Simulation summary

With HSE06-D3(BJ)//r2SCAN+rVV10 with a ωB97M-V cluster correction, we obtain for the reaction Si4H10(g) → Si2H5* + Si2H5* (dissociative adsorption) at the two atoms of one dimer (bare Si and bare Si) on Cl-terminated Si(001)-(2×1) except at the reaction site (2.36 nm² cell) (remark: not checked against measurements) an adsorption energy before reaction (negative if bound) of -1.05 eV and a reaction energy (from the separated reactants to the product) of -2.86 eV.